First-principles data

| Crystal | Symmetry | Functional | Formation energy from the elements [eV atom⁻¹] |
|---|---|---|---|
| tetragonal YPd8 | I4/mmm | r2SCAN | -0.40 |
| tetragonal ordered AuCd0.5Zn0.5 | P4/mmm | r2SCAN | -0.22 |